Calculated properties

Task: estimate the DFT-PBEsol result for MoNbCN (space group P4/mmm).
Answer: density of states within about 0.2 eV of the Fermi level 0.558 states/eV per atom and mean Fermi velocity 6.101 10⁵ m/s

Task: estimate the DFT-PBE result for ordered Ba₀.₅Sr₀.₅TiO₃ (space group Pm) ((001) plane strained biaxially by +2.4%).
Answer: energy relative to the unstrained cell 6.123 meV/atom and mean in-plane stress, positive in tension 3.365 GPa

Q: What does EAM (force field) give for TiCoCu2 (space group P4mm) (+1.5% biaxial strain in the (001) plane) (remark: doubtful: it relaxed to a cell whose proportions differ from the given one's by over 8%)?
A: The energy relative to the unstrained cell is 1.263 meV/atom and the mean in-plane stress, positive in tension is 1.043 GPa.

Task: estimate the DFT-PBEsol result for TaNbN (space group P4/nmm) ((110) plane strained biaxially by +2%).
Answer: lattice constant a 3.131 Å, lattice constant c 8.069 Å, density 12.09 g/cm³, mean distance to the nearest neighbour 2.210 Å, shortest distance from Nb to its first shell of neighbours 2.238 Å and longest distance from Nb to its first shell of neighbours 2.238 Å